| Compound | Space group | Method | Magnetic moment per atom [Bohr magnetons per atom] |
|---|---|---|---|
| HInTi3 | Pm-3m | DFT (r2SCAN) | 0.0 |